DFT results

At the a switching path (energies and Berry phases in r2SCAN) level, NdN (space group P63mc) shows an intrinsic coercive electric field E_c of 1.5 MV/cm. According to a switching path (energies and Berry phases in r2SCAN), Bi12WMo3Te2O36 (space group P1) has an intrinsic coercive electric field E_c of 4.2 MV/cm. According to a switching path, Cu2In2SnS5 (space group P1, triclinic) has an intrinsic coercive electric field E_c of 61.8 MV/cm. At the a symmetry test for polarity (on r2SCAN+U's structure) level, LiMnF3 (space group Pnma, orthorhombic) shows an intrinsic coercive electric field E_c of 0 MV/cm. According to a switching path (energies and Berry phases in r2SCAN), tetragonal lead titanate (space group P4mm, tetragonal) has an intrinsic coercive electric field E_c of 4.4 MV/cm. At the a switching path (energies and Berry phases in r2SCAN+D4) level, Bi2Ge4Se7 (space group Cm) shows an intrinsic coercive electric field E_c of 7.8 MV/cm. At the a switching path (energies and Berry phases in r2SCAN) level, koechlinite (Bi2MoO6) shows an intrinsic coercive electric field E_c of 12.5 MV/cm. According to a switching path (energies and Berry phases in r2SCAN+rVV10), RbLi2I2Br (space group Pmn21, orthorhombic) has an intrinsic coercive electric field E_c of 23.4 MV/cm. According to a switching path (energies and Berry phases in r2SCAN+U), manganese titanate (MnTiO3) (space group R3c, rhombohedral) has an intrinsic coercive electric field E_c of 10.2 MV/cm. At the a symmetry test for polarity (on r2SCAN's structure) level, ScSb(BO3)2 (space group R-3, rhombohedral) shows an intrinsic coercive electric field E_c of 0 MV/cm. At the a switching path (energies and Berry phases in r2SCAN+U) level, bismuth zinc titanate (Bi2ZnTiO6) (space group I4mm, tetragonal) shows an intrinsic coercive electric field E_c of 34.9 MV/cm. At the a symmetry test for polarity (on r2SCAN+U's structure) level, Cu3Mo2O9 (space group P-1, triclinic) shows an intrinsic coercive electric field E_c of 0 MV/cm. According to a switching path (energies and Berry phases in r2SCAN+U), NbVO5 (space group Cc) has an intrinsic coercive electric field E_c of 5.2 MV/cm. According to a switching path (energies and Berry phases in r2SCAN+rVV10), Cu3Cd6In3Sn2S14 (space group P1) has an intrinsic coercive electric field E_c of 54.9 MV/cm. At the a switching path (energies and Berry phases in r2SCAN+U) level, molybdenum trioxide (MoO3) (space group Cc, monoclinic) shows an intrinsic coercive electric field E_c of 23.4 MV/cm.